First-principles data

Compound & System & Theory & Remark & Thermochemical threshold energy at 0 K [eV] \\
\hline
gas-phase ion-pair formation e⁻ + MnCp(CO)2(CNMe) → Mn(CO)2(CNMe)⁺ + Cp⁻ + e⁻ & CNMe: methyl isocyanide & ωB97M-V//ωB97X-D3(BJ) & not checked against measurements; the double hybrid and the other functionals disagree & 7.93 \\
gas-phase dissociative ionization e⁻ + BMe3(NHMe2) → BMe2(NHMe2)⁺ + CH3 + 2 e⁻ & - & CCSD(T)//ωB97X-D3(BJ) & not checked against measurements & 8.37 \\
the gas-phase dissociative ionization e⁻ + Si(NMe2)3(OMe) → Si(NMe2)2(OMe) + NMe2⁺ (rearranged) + 2 e⁻ & - & B2GP-PLYP-D3(BJ)//ωB97X-D3(BJ) & not checked against measurements & 10.00 \\
the gas-phase dissociative ionization e⁻ + Zr(OMe)4(NCMe) → Zr(OMe)4⁺ + MeCN + 2 e⁻ & NCMe: acetonitrile & PBE0-D3(BJ)//ωB97X-D3(BJ) & not checked against measurements & 9.09 \\
gas-phase dissociative ionization e⁻ + Se(NH2)(NEt2) → Se(NH2)⁺ + NEt2 + 2 e⁻ & - & B2GP-PLYP-D3(BJ)//ωB97X-D3(BJ) & not checked against measurements & 10.48 \\
gas-phase dissociative ionization e⁻ + Se(OH)(OtBu) → Se(OH) + OtBu⁺ (rearranged) + 2 e⁻ & - & PBE0-D3(BJ)//ωB97X-D3(BJ) & not checked against measurements & 8.30 \\
gas-phase ion-pair formation e⁻ + Nb(O)Et3 → Nb(O)Et2⁺ + C2H5⁻ + e⁻ & - & B2GP-PLYP-D3(BJ)//ωB97X-D3(BJ) & not checked against measurements & 9.40 \\
gas-phase dissociative ionization e⁻ + VCp(OH) → VCp⁺ + OH + 2 e⁻ & - & CCSD(T)//ωB97X-D3(BJ) & not checked against measurements & 11.24 \\
the gas-phase dissociative electron attachment e⁻ + Zr(NMe2)3(SMe) → Zr(NMe2)2(SMe)⁻ + NMe2 & - & B2GP-PLYP-D3(BJ)//ωB97X-D3(BJ) & not checked against measurements; a ground state's spin is unsure & 3.67 \\
gas-phase dissociative ionization e⁻ + MnCp(C2Me2)(CO) → Mn(C2Me2)(CO)⁺ + Cp + 2 e⁻ & C2Me2: 2-butyne & PBE0-D3(BJ)//ωB97X-D3(BJ) & not checked against measurements; a ground state's spin is unsure & 8.91 \\
gas-phase ion-pair formation e⁻ + Co(CO)(NO)(thf) → Co(CO)(NO)⁻ + THF⁺ + e⁻ & thf: tetrahydrofuran & PBE0-D3(BJ)//ωB97X-D3(BJ) & not checked against measurements & 8.53 \\
gas-phase dissociative ionization e⁻ + NbPhCl4 → NbPhCl3⁺ + Cl + 2 e⁻ & - & ωB97M-V//ωB97X-D3(BJ) & not checked against measurements & 10.19 \\
the gas-phase dissociative ionization e⁻ + V(O)Et3 → VEt3⁺ (rearranged) + O + 2 e⁻ & - & B2GP-PLYP-D3(BJ)//ωB97X-D3(BJ) & not checked against measurements; spin-contaminated & 13.41 \\
dissociative electron ionisation of an isolated SeCl(NiPr$_2$) molecule giving neutral Se(NiPr$_2$), Cl⁺ and 2 outgoing electrons & - & ωB97M-V//ωB97X-D3(BJ) & not checked against measurements & 15.50 \\
the gas-phase dissociative electron attachment e⁻ + Hf(NMe2)3(NSi2H6) → Hf(NMe2)2(NSi2H6) + NMe2⁻ & - & B2GP-PLYP-D3(BJ)//ωB97X-D3(BJ) & not checked against measurements & 3.78 \\
gas-phase dissociative electron attachment e⁻ + PH(NEt2)2 → PH(NEt2)⁻ + NEt2 & - & ωB97M-V//ωB97X-D3(BJ) & not checked against measurements & 2.07 \\